DFT results

When HfTiCN (P3m1) is calculated with r²SCAN, the density of states within about 0.2 eV of the Fermi level is 0.345 states/eV per atom, the mean Fermi velocity is 4.506 10⁵ m/s, the shear modulus (Hill average) is 147.8 GPa, the Young's modulus (Hill average) is 371.2 GPa, the elastic constant C11 is 498.4 GPa and the elastic constant C12 is 158.2 GPa.